DFT results

PBEsol gives CsLiGeF6 [P312] (+1.5% biaxial strain in the (0001) plane) a lowest ω_opt(Γ) (< 0 if imaginary) of 47.84 cm⁻¹.
HSE06 gives Al6N2P3As [P3m1, No. 156] (remark: without LO-TO splitting) an ω_max(Γ) of 755 cm⁻¹.
optPBE-vdW gives La2Pd2PBiO2 [P4mm] a N(E) within ~0.2 eV of EF of 0.522 states/eV per atom.
HSE06 predicts that the tantalum antimonide TaSb2 [P4/nmm, No. 129] (remark: doubtful: it includes the strain energy of another functional's geometry) has a formation energy from the elements of 0.13 eV/atom.